First-principles data

| crystal | symmetry | system | theory | remark | result |
|---|---|---|---|---|---|
| rhombohedral V2CS | No. 166 | - | SevenNet-l3i5 (machine-learned potential) | - | atomic volume 11.2 Å3/atom |
| triclinic V4O9N | No. 1 | dopants close together | OFR2 | doubtful: it includes the strain energy of another functional's geometry | pair interaction energy (negative = attractive) -0.156 eV |
| hexagonal In2Rh4LaCa | No. 187 | - | r2SCAN+SOC | - | electronic DOS in a window of about ±0.4 eV centered on the Fermi energy 0.648 states/eV per atom |
| monoclinic WSc6Si7 | No. 5 | pair arrangement: intermediate | PBEsol | - | pair interaction energy (negative = attractive) 0.055 eV |
| monoclinic Zr4C2O | No. 12 | - | PBEsol | - | enthalpy of formation -1.39 eV/atom |
| CsHIF7 | P-1 | K substituting for Cs, 1 in 4 | HSE06 | - | calculated largest energy gap near the Fermi level 6.660 eV; calculated HOMO-LUMO energy gap ΔEHL 6.660 eV |
| ScRhCuSi2 | I-4m2 | - | PBEsol | - | C33 255.7 GPa; C44 67.28 GPa; νH 0.338; longitudinal wave speed cL in a polycrystal 6.120 km/s; speed of sound (shear waves, polycrystal) 3.028 km/s; Debye characteristic temperature from elastic data 412.9 K |
| Ti2Sn3S6Se4 | P-1 | Cl substituting for S (next to 1 Ti), 1 in 12 | HSE06+D3(BJ) | doubtful: it includes the strain energy of another functional's geometry | substitutional energy -0.85 eV |